crystal; symmetry; theory; result
IrPdGe2; P2_1/m; r²SCAN; "Ir 5d partial density of states at the Fermi level per eV per Ir atom 0.23; Pd 4d partial density of states at the Fermi level per eV per Pd atom 0.15; Ge 4s partial density of states at the Fermi level per eV per Ge atom 0.034; Ge 4p partial density of states at the Fermi level per eV per Ge atom 0.17"
Fe3Ni; Pm-3n; r²SCAN; "Fe 3d partial density of states at the Fermi level per eV per Fe atom 0.55; Ni 3d partial density of states at the Fermi level per eV per Ni atom 0.65"
Ta5B2As; I4/mcm; r²SCAN; "Ta 5d partial density of states at the Fermi level per eV per Ta atom 0.28; B 2p partial density of states at the Fermi level per eV per B atom 0.055; As 4s partial density of states at the Fermi level per eV per As atom 0.006; As 4p partial density of states at the Fermi level per eV per As atom 0.024"
La2FeCo3Si4; P-4m2; r²SCAN; "La 5d partial density of states at the Fermi level per eV per La atom 0.64; La 4f partial density of states at the Fermi level per eV per La atom 0.060; Fe 3d partial density of states at the Fermi level per eV per Fe atom 0.89; Co 3d partial density of states at the Fermi level per eV per Co atom 0.59; Si 3p partial density of states at the Fermi level per eV per Si atom 0.24"
YAuAl2; Cmcm; r²SCAN; "Y 4d partial density of states at the Fermi level per eV per Y atom 0.50; Au 5d partial density of states at the Fermi level per eV per Au atom 0.064; Al 3p partial density of states at the Fermi level per eV per Al atom 0.17"
CsPtNpS3; Cmcm; r2SCAN+rVV10; "Pt 5d partial density of states at the Fermi level per eV per Pt atom 0.55; Np 6d partial density of states at the Fermi level per eV per Np atom 0.077; Np 5f partial density of states at the Fermi level per eV per Np atom 0.49; S 3p partial density of states at the Fermi level per eV per S atom 0.21"
YCoGe3; I4mm; r²SCAN; "Y 4d partial density of states at the Fermi level per eV per Y atom 0.24; Co 3d partial density of states at the Fermi level per eV per Co atom 0.52; Ge 4s partial density of states at the Fermi level per eV per Ge atom 0.042; Ge 4p partial density of states at the Fermi level per eV per Ge atom 0.18"
Cu2HgSnTe2Se2; Fmm2; r2SCAN+rVV10; "Cu 3d partial density of states at the Fermi level per eV per Cu atom 0.047; Hg 5d partial density of states at the Fermi level per eV per Hg atom 0.004; Sn 5s partial density of states at the Fermi level per eV per Sn atom 0.008; Sn 5p partial density of states at the Fermi level per eV per Sn atom 0.005; Te 5s partial density of states at the Fermi level per eV per Te atom 0.00; Te 5p partial density of states at the Fermi level per eV per Te atom 0.063"